Simulation summary

Au<sub>2</sub>Ti (P4/nmm, no. 129) / PBEsol / heat of formation -0.32 eV/atom
AlAgO<sub>2</sub> (I-42d, no. 122) / HSE06 (remark: doubtful: it includes the strain energy of another functional's geometry) / heat of formation -2.02 eV/atom
PtFe<sub>2</sub>Mn (I4/mmm, no. 139) / OFR2 (remark: not the ground state; doubtful: it includes the strain energy of another functional's geometry) / heat of formation -0.06 eV/atom
MoS3 (P4/ncc) / rev-vdW-DF2 / heat of formation -0.47 eV/atom; vs experimental value: MoS3 (phase not stated): formation enthalpy = -61.2 kcal/mol (298 K)
PdRhTa<sub>2</sub> (P4/mmm, no. 123) / r2SCAN / heat of formation -0.39 eV/atom
Ta3Te4 (P63/m) / r2SCAN+SOC / heat of formation -0.33 eV/atom
MgHgO2 (C2/c) / OFR2 / heat of formation -1.54 eV/atom
Cd<sub>2</sub>MgSe<sub>3</sub> (Cmc2<sub>1</sub>, no. 36) / LDA (remark: doubtful: it includes the strain energy of another functional's geometry) / heat of formation -0.77 eV/atom
Al<sub>3</sub>CuNiPt (P4mm, no. 99) / r2SCAN / heat of formation -0.64 eV/atom
WNb (Pmm2, no. 25) / r2SCAN / heat of formation 0.11 eV/atom
Y2PtSi (Amm2) / r2SCAN+rVV10 / heat of formation -1.14 eV/atom
AuCu2Sn (I-4m2) / PBEsol / heat of formation -0.01 eV/atom
GaHg<sub>2</sub>AgSe<sub>3</sub>S (Cm, no. 8) / LDA / heat of formation -0.35 eV/atom
Sn<sub>2</sub>Ti (I4/mcm, no. 140) / r2SCAN / heat of formation -0.19 eV/atom
La2Pd2GaAs (P-6m2) / rev-vdW-DF2 / heat of formation -1.00 eV/atom
Ag<sub>2</sub>PdCa<sub>3</sub> (P4/mmm, no. 123) / PBEsol / heat of formation -0.41 eV/atom